Ga2Ag5La [Immm, #71] was studied in r2SCAN, where its plasma energy equals 4.77 eV, its √⟨v_F²⟩ equals 6.68 ×10⁵ m/s, its interconnect figure of merit ρλ equals 15.1 ×10⁻¹⁶ Ω m², its ħω_p,min equals 4.42 eV, its maximum plasma energy ħω_p equals 5.39 eV and its resistivity × MFP along the best axis equals 11.7 ×10⁻¹⁶ Ω m². Within r2SCAN, Sc2MgRh [Fm-3m] is found to have a plasma energy of 4.13 eV, a √⟨v_F²⟩ of 3.97 ×10⁵ m/s and an interconnect figure of merit ρλ of 11.9 ×10⁻¹⁶ Ω m². CuPt6Y [P4/mmm, #123] was studied in r2SCAN, where its plasma energy equals 4.90 eV, its √⟨v_F²⟩ equals 3.81 ×10⁵ m/s, its interconnect figure of merit ρλ equals 8.61 ×10⁻¹⁶ Ω m², its ħω_p,min equals 4.62 eV, its maximum plasma energy ħω_p equals 5.03 eV and its resistivity × MFP along the best axis equals 8.34 ×10⁻¹⁶ Ω m². Lu2FeB6 [Pbam] was studied in r2SCAN, where its plasma energy equals 1.83 eV, its √⟨v_F²⟩ equals 3.04 ×10⁵ m/s, its interconnect figure of merit ρλ equals 48.4 ×10⁻¹⁶ Ω m², its ħω_p,min equals 1.54 eV, its maximum plasma energy ħω_p equals 2.00 eV and its resistivity × MFP along the best axis equals 41.1 ×10⁻¹⁶ Ω m². Within r2SCAN, Ag6Zn5Sn [P2/m] is found to have a plasma energy of 7.00 eV, a √⟨v_F²⟩ of 11.0 ×10⁵ m/s, an interconnect figure of merit ρλ of 11.7 ×10⁻¹⁶ Ω m², a ħω_p,min of 6.88 eV, a maximum plasma energy ħω_p of 7.12 eV and a resistivity × MFP along the best axis of 11.4 ×10⁻¹⁶ Ω m². ScCu2Ga2 [P4/nmm] was studied in r2SCAN, where its plasma energy equals 5.86 eV, its √⟨v_F²⟩ equals 6.60 ×10⁵ m/s, its interconnect figure of merit ρλ equals 9.83 ×10⁻¹⁶ Ω m², its ħω_p,min equals 5.37 eV, its maximum plasma energy ħω_p equals 6.10 eV and its resistivity × MFP along the best axis equals 8.87 ×10⁻¹⁶ Ω m². Within r2SCAN, La3Fe2Si4 [C2/m] is found to have a plasma energy of 1.82 eV, a √⟨v_F²⟩ of 2.57 ×10⁵ m/s, an interconnect figure of merit ρλ of 41.1 ×10⁻¹⁶ Ω m², a ħω_p,min of 1.19 eV, a maximum plasma energy ħω_p of 2.55 eV and a resistivity × MFP along the best axis of 21.7 ×10⁻¹⁶ Ω m². V4Cu3AgO12 [Im-3, #204] was studied in r2SCAN, where its plasma energy equals 2.15 eV, its √⟨v_F²⟩ equals 2.60 ×10⁵ m/s, its interconnect figure of merit ρλ equals 29.8 ×10⁻¹⁶ Ω m² and its spin polarization of the current equals 100 %. Within r2SCAN, Pd2LaCaP2 [P6_3/mmc, #194] is found to have a plasma energy of 3.76 eV, a √⟨v_F²⟩ of 6.97 ×10⁵ m/s, an interconnect figure of merit ρλ of 24.9 ×10⁻¹⁶ Ω m², a ħω_p,min of 0.62 eV, a maximum plasma energy ħω_p of 4.58 eV and a resistivity × MFP along the best axis of 16.7 ×10⁻¹⁶ Ω m². Within r2SCAN, CaLaMgAg [F-43m] is found to have a plasma energy of 3.17 eV, a √⟨v_F²⟩ of 4.24 ×10⁵ m/s and an interconnect figure of merit ρλ of 22.0 ×10⁻¹⁶ Ω m². Ba6Cd2In [Fmmm] was studied in r2SCAN, where its plasma energy equals 2.72 eV, its √⟨v_F²⟩ equals 4.09 ×10⁵ m/s, its interconnect figure of merit ρλ equals 28.5 ×10⁻¹⁶ Ω m², its ħω_p,min equals 2.35 eV, its maximum plasma energy ħω_p equals 2.93 eV and its resistivity × MFP along the best axis equals 24.2 ×10⁻¹⁶ Ω m². Within r2SCAN+rVV10, Ca2P [I4/mmm, #139] is found to have a plasma energy of 0.87 eV, a √⟨v_F²⟩ of 1.63 ×10⁵ m/s, an interconnect figure of merit ρλ of 120 ×10⁻¹⁶ Ω m², a ħω_p,min of 0.32 eV, a maximum plasma energy ħω_p of 1.04 eV and a resistivity × MFP along the best axis of 86.2 ×10⁻¹⁶ Ω m². FeLa3Ca [Pm-3m, #221] was studied in r2SCAN, where its plasma energy equals 2.23 eV, its √⟨v_F²⟩ equals 2.60 ×10⁵ m/s and its interconnect figure of merit ρλ equals 29.3 ×10⁻¹⁶ Ω m². Within r2SCAN, Sc4GaBiO [Cmcm] is found to have a plasma energy of 2.14 eV, a √⟨v_F²⟩ of 2.45 ×10⁵ m/s, an interconnect figure of merit ρλ of 27.9 ×10⁻¹⁶ Ω m², a ħω_p,min of 1.97 eV, a maximum plasma energy ħω_p of 2.32 eV and a resistivity × MFP along the best axis of 23.9 ×10⁻¹⁶ Ω m². Within r2SCAN, Fe21Mo2B6 [Fm-3m, #225] is found to have a plasma energy of 2.43 eV, a √⟨v_F²⟩ of 2.50 ×10⁵ m/s, an interconnect figure of merit ρλ of 24.1 ×10⁻¹⁶ Ω m² and a spin polarization of the current of 63 %. Within r2SCAN, Au4Ag8Ge [Pm, #6] is found to have a plasma energy of 5.94 eV, a √⟨v_F²⟩ of 9.60 ×10⁵ m/s, an interconnect figure of merit ρλ of 14.0 ×10⁻¹⁶ Ω m², a ħω_p,min of 4.94 eV, a maximum plasma energy ħω_p of 6.94 eV and a resistivity × MFP along the best axis of 9.96 ×10⁻¹⁶ Ω m². Ni2Zr2Si [C2/c, #15] was studied in r2SCAN, where its plasma energy equals 2.96 eV, its √⟨v_F²⟩ equals 2.51 ×10⁵ m/s, its interconnect figure of merit ρλ equals 15.1 ×10⁻¹⁶ Ω m², its ħω_p,min equals 2.61 eV, its maximum plasma energy ħω_p equals 3.41 eV and its resistivity × MFP along the best axis equals 12.1 ×10⁻¹⁶ Ω m². Within r2SCAN, Zn3Ta4Zr2C3 [C2/c, #15] is found to have a plasma energy of 2.51 eV, a √⟨v_F²⟩ of 2.91 ×10⁵ m/s, an interconnect figure of merit ρλ of 24.3 ×10⁻¹⁶ Ω m², a ħω_p,min of 2.25 eV, a maximum plasma energy ħω_p of 2.94 eV and a resistivity × MFP along the best axis of 17.6 ×10⁻¹⁶ Ω m². OsZr2Si2 [P4/mbm, #127] was studied in r2SCAN, where its plasma energy equals 1.94 eV, its √⟨v_F²⟩ equals 2.69 ×10⁵ m/s, its interconnect figure of merit ρλ equals 42.1 ×10⁻¹⁶ Ω m², its ħω_p,min equals 1.80 eV, its maximum plasma energy ħω_p equals 2.18 eV and its resistivity × MFP along the best axis equals 32.0 ×10⁻¹⁶ Ω m². Within r2SCAN, Zn3MgK2F12 [R-3m, #166] is found to have a plasma energy of 1.25 eV, a √⟨v_F²⟩ of 1.80 ×10⁵ m/s, an interconnect figure of merit ρλ of 61.3 ×10⁻¹⁶ Ω m², a ħω_p,min of 0.81 eV, a maximum plasma energy ħω_p of 1.42 eV and a resistivity × MFP along the best axis of 48.8 ×10⁻¹⁶ Ω m². Y2PtCu3Ge4 [P-4m2] was studied in r2SCAN, where its plasma energy equals 4.68 eV, its √⟨v_F²⟩ equals 6.69 ×10⁵ m/s, its interconnect figure of merit ρλ equals 16.0 ×10⁻¹⁶ Ω m², its ħω_p,min equals 4.19 eV, its maximum plasma energy ħω_p equals 4.90 eV and its resistivity × MFP along the best axis equals 14.5 ×10⁻¹⁶ Ω m². Li2Sm2Ge3 [Cmcm] was studied in r2SCAN, where its plasma energy equals 2.07 eV, its √⟨v_F²⟩ equals 4.24 ×10⁵ m/s, its interconnect figure of merit ρλ equals 53.1 ×10⁻¹⁶ Ω m², its ħω_p,min equals 1.40 eV, its maximum plasma energy ħω_p equals 2.40 eV and its resistivity × MFP along the best axis equals 39.1 ×10⁻¹⁶ Ω m². Within r2SCAN, Rb4NaF6 [R-3c] is found to have a plasma energy of 0.30 eV, a √⟨v_F²⟩ of 0.24 ×10⁵ m/s, an interconnect figure of merit ρλ of 146 ×10⁻¹⁶ Ω m², a ħω_p,min of 0.28 eV, a maximum plasma energy ħω_p of 0.34 eV and a resistivity × MFP along the best axis of 116 ×10⁻¹⁶ Ω m². Within r2SCAN, Ti2Pt3Cu3 [R32] is found to have a plasma energy of 3.08 eV, a √⟨v_F²⟩ of 3.81 ×10⁵ m/s, an interconnect figure of merit ρλ of 22.0 ×10⁻¹⁶ Ω m², a ħω_p,min of 2.58 eV, a maximum plasma energy ħω_p of 3.30 eV and a resistivity × MFP along the best axis of 19.1 ×10⁻¹⁶ Ω m². Zn6Ag5Mg [Immm, #71] was studied in r2SCAN, where its plasma energy equals 8.04 eV, its √⟨v_F²⟩ equals 12.9 ×10⁵ m/s, its interconnect figure of merit ρλ equals 10.2 ×10⁻¹⁶ Ω m², its ħω_p,min equals 7.76 eV, its maximum plasma energy ħω_p equals 8.28 eV and its resistivity × MFP along the best axis equals 9.71 ×10⁻¹⁶ Ω m². CuRhNiZr [Pmmm, #47] was studied in r2SCAN, where its plasma energy equals 2.72 eV, its √⟨v_F²⟩ equals 4.19 ×10⁵ m/s, its interconnect figure of merit ρλ equals 37.0 ×10⁻¹⁶ Ω m², its ħω_p,min equals 2.58 eV, its maximum plasma energy ħω_p equals 2.84 eV and its resistivity × MFP along the best axis equals 35.0 ×10⁻¹⁶ Ω m². FeMn3V4 [Pmmm, #47] was studied in r2SCAN, where its plasma energy equals 4.49 eV, its √⟨v_F²⟩ equals 4.07 ×10⁵ m/s, its interconnect figure of merit ρλ equals 11.7 ×10⁻¹⁶ Ω m², its ħω_p,min equals 4.29 eV, its maximum plasma energy ħω_p equals 4.69 eV and its resistivity × MFP along the best axis equals 11.4 ×10⁻¹⁶ Ω m². Within r2SCAN, La3Ge5 [Cmcm, #63] is found to have a plasma energy of 2.79 eV, a √⟨v_F²⟩ of 3.28 ×10⁵ m/s, an interconnect figure of merit ρλ of 22.5 ×10⁻¹⁶ Ω m², a ħω_p,min of 2.45 eV, a maximum plasma energy ħω_p of 3.13 eV and a resistivity × MFP along the best axis of 18.2 ×10⁻¹⁶ Ω m². Within r2SCAN+rVV10, Y5CaTe6 [C2/m, #12] is found to have a plasma energy of 3.99 eV, a √⟨v_F²⟩ of 6.12 ×10⁵ m/s, an interconnect figure of merit ρλ of 20.2 ×10⁻¹⁶ Ω m², a ħω_p,min of 3.53 eV, a maximum plasma energy ħω_p of 4.38 eV and a resistivity × MFP along the best axis of 17.2 ×10⁻¹⁶ Ω m². Within r2SCAN, VFeIrPt [Pmmm] is found to have a plasma energy of 4.45 eV, a √⟨v_F²⟩ of 4.62 ×10⁵ m/s, an interconnect figure of merit ρλ of 12.8 ×10⁻¹⁶ Ω m², a ħω_p,min of 3.93 eV, a maximum plasma energy ħω_p of 4.76 eV and a resistivity × MFP along the best axis of 11.1 ×10⁻¹⁶ Ω m². Bi3Ca8Sb3 [C2, #5] was studied in r2SCAN+rVV10, where its plasma energy equals 1.90 eV, its √⟨v_F²⟩ equals 2.48 ×10⁵ m/s, its interconnect figure of merit ρλ equals 38.8 ×10⁻¹⁶ Ω m², its ħω_p,min equals 1.78 eV, its maximum plasma energy ħω_p equals 2.00 eV and its resistivity × MFP along the best axis equals 34.0 ×10⁻¹⁶ Ω m². Within r2SCAN+rVV10, FeLa6As2 [P-62m, #189] is found to have a plasma energy of 1.78 eV, a √⟨v_F²⟩ of 1.88 ×10⁵ m/s, an interconnect figure of merit ρλ of 31.4 ×10⁻¹⁶ Ω m², a ħω_p,min of 1.66 eV, a maximum plasma energy ħω_p of 2.01 eV and a resistivity × MFP along the best axis of 24.8 ×10⁻¹⁶ Ω m².